Crystal & System & Functional & Remark & Formation energy E^f[X^q] of the lowest-energy site, q = +1 [eV] & Formation energy E$_f$ at the most favorable site for charge -1, with the -1 state restricted to the hydride [eV] \\
\hline
H_i in a-In-Ga-Zn-O (In:Ga:Zn = 1:1:2) & sample mean, E$_F$ at the conduction-band edge, referenced to ½H$_2$ & HSE06 (relaxed in HSE06) & a learned potential made the glass; not checked against measurements & -0.96 & 0.58 \\